Computed values

Crystal, Symmetry, Case, Method, Remark, Formation energy E_f [eV]
C5 Ti2 W1 Zr2, R3m, "neutral C-site vacancy (next to 3 Ti and 3 Zr), 40-atom supercell, referenced to the pure elements", BEEF-vdW, doubtful: it includes the strain energy of another functional's geometry, 1.17
YGa6, P4/nbm, "neutral Ga vacancy (3-fold site), 28-atom cell, Ga-rich", vdW-DF3-opt1, doubtful: it includes the strain energy of another functional's geometry, 1.15
In5 La3 Ni1, P31m, "neutral Ni on the In site (9-fold site), 27-atom supercell, referenced to the pure elements", HSE, doubtful: it includes the strain energy of another functional's geometry, 0.89
Se8 Ta1 W3, Imm2, "neutral W on the Se site (site 1 of 4), 24-atom supercell, referenced to the pure elements", r2SCAN+D3(BJ), -, 4.86
Ag4 Au7 Pd1, P-1, "neutral Au-site vacancy (site 2 of 4), 24-atom supercell, referenced to the pure elements", r²SCAN, -, 0.87
Ba3 Si4 Zn4, Immm, "neutral Si on the Zn site (4-fold site), 33-atom supercell, referenced to the pure elements", HSE, doubtful: it includes the strain energy of another functional's geometry, 0.64
Hf1 Ni4 Zr1, F-43m, "neutral Ni on the Zr site, 24-atom supercell, referenced to the pure elements", PET-OMat-S (machine-learned potential), -, -0.35
In4 N1 P3, Pmm2, "neutral N on the P site (site 2 of 2), 32-atom supercell, referenced to the pure elements", r²SCAN, -, 1.37
Al1 Ca1 Mg1 Zn2, I-4m2, "neutral Al-site vacancy, 25-atom supercell, referenced to the pure elements", r2SCAN+rVV10, -, 1.60
Pd1 Rh2 Zn9, P4/mmm, "neutral Zn-site vacancy (site 4 of 4), 48-atom supercell, referenced to the pure elements", r²SCAN, -, 0.92
Ge1 Pt2 Si1, Pmc2₁, "neutral Pt-site vacancy (site 3 of 4), 32-atom supercell, referenced to the pure elements", GGA-PBEsol, -, 1.65
As1 C2 Hf4 In1, P-6m2, "neutral In self-interstitial, 32-atom supercell, referenced to the pure elements", HSE, doubtful: it includes the strain energy of another functional's geometry, 2.29
Cu2 Ge1 S4 Sr1, P3₂21, "neutral S-site vacancy (site 1 of 2), 24-atom supercell, referenced to the pure elements", r²SCAN, -, 2.20
Rh1 Si2, Cmce, "neutral Si-site vacancy (4-fold site), 48-site supercell, μ_Si at the Si-rich limit", MACE-MPA-0 (machine-learned potential), -, 1.46
RuCu3Al8, Pm-3m, "neutral Ru-on-Al antisite, 24-atom cell, from the pure elements", GGA-PBEsol, -, 1.10
S1 Sc1 Te1, Cmcm, "neutral O at an interstitial site, 36-atom supercell, referenced to the pure elements", optPBE-vdW, doubtful: it includes the strain energy of another functional's geometry, -2.31
MgZn5SSe5, Cm, "neutral Se vacancy (site 5 of 5), 36-atom cell, from the pure elements", GGA-PBEsol, -, 3.59
Al5 As3 In1 Sb3, P3m1, "neutral As-site vacancy (next to 4 Al), 36-atom supercell, referenced to the pure elements", r²SCAN, -, 4.20
Al1 Ge7 Zr4, C2, "neutral Ge-site vacancy (site 1 of 5), 48-atom supercell, referenced to the pure elements", r²SCAN, -, 2.34
C3 N1 Ti4, Pm-3m, "neutral Ti-site vacancy (next to 6 C), 32-atom supercell, referenced to the pure elements", PET-OMAD-S (machine-learned potential), -, 8.19
Cu1 Rh4 Zn3, I4/mmm, "neutral Zn-site vacancy (site 2 of 2), 32-atom supercell, referenced to the pure elements", SOGGA, doubtful: it includes the strain energy of another functional's geometry, 3.17
Cd6 Se1 Te5, P1, "neutral O at an interstitial site, 24-atom supercell, referenced to the pure elements", r²SCAN, -, -0.13
Cd2 Hg1 S5 Zn2, Cm, "neutral Zn-site vacancy (site 2 of 2), 30-atom supercell, referenced to the pure elements", PBEsol+D3, doubtful: it includes the strain energy of another functional's geometry, 4.15
Ag3Cu2Al5, Cm, "neutral Ag-on-Al antisite (next to 5 Ag, 6 Al and 1 Cu), 30-atom cell, from the pure elements", r2SCAN+SOC, doubtful: it includes the strain energy of another functional's geometry, -0.33